AgMg₂F₅ (silver magnesium fluoride) (Cmcm)
functional: r2SCAN meta-GGA
strongest infrared line: 448 cm-1
strongest infrared line's intensity: 383 km/mol
total infrared intensity: 1973 km/mol
highest polar longitudinal frequency: 579 cm-1

Y₅V₂O₁₂ (yttrium vanadium oxide) (P1̄)
functional: r²SCAN+U
remark: has imaginary modes
most imaginary phonon frequency: -330 cm-1
highest phonon frequency: 759 cm-1

Pd₃S (palladium sulfide) (Cmcm), at 300 kelvin
functional: r2SCAN meta-GGA
remark: metallic, and in good metals electrons carry most of the heat; the lattice part leaves out scattering by electrons, so may be too high
electronic thermal conductivity by Wiedemann Franz at 300 K: 24 W/(m K)
lattice thermal conductivity (a): 2.6 W/(m K)
lattice thermal conductivity (b): 2.9 W/(m K)
lattice thermal conductivity (c): 1.9 W/(m K)

γ-SnF₂ (P4₁2₁2), electron transport
functional: r²SCAN with spin–orbit coupling
Seebeck coefficient at 900 K (doping 1e+18 per cm³): -728 μV/K
Seebeck coefficient at 900 K (doping 1e+19 per cm³): -530 μV/K
Seebeck coefficient at 900 K (doping 1e+20 per cm³): -335 μV/K
Seebeck coefficient at 900 K (doping 1e+21 per cm³): -160 μV/K